First-principles data

With PBEsol, we obtain for zirconium monobromide (space group R-3m) (remark: doubtful: it includes the strain energy of another functional's geometry) a formation energy from the elements of -1.2 eV/atom.

Calculations on Ti2CN (space group R-3m) with rev-vdW-DF2 (remark: doubtful: it includes the strain energy of another functional's geometry) yield a formation energy from the elements of -1.5 eV/atom.

With PBEsol, we obtain for orthorhombic NiGe (space group Pnma) a formation energy from the elements of -0.4 eV/atom.

With RPBE, we obtain for CsRbH2 (space group R-3m) (remark: doubtful: it includes the strain energy of another functional's geometry) a formation energy from the elements of -0.1 eV/atom.

With LDA, we obtain for DyLaCdZn (space group F-43m) a formation energy from the elements of -0.3 eV/atom.

With PBEsol, we obtain for SnSi2Ge3 (space group Cm) a formation energy from the elements of 0.1 eV/atom.

With PBEsol, we obtain for MgCdSe2 (space group P3m1) (remark: doubtful: it includes the strain energy of another functional's geometry) a formation energy from the elements of -0.9 eV/atom.

With PW91, we obtain for RbAuIBr2 (space group P-1) (remark: doubtful: it includes the strain energy of another functional's geometry) a formation energy from the elements of -0.9 eV/atom.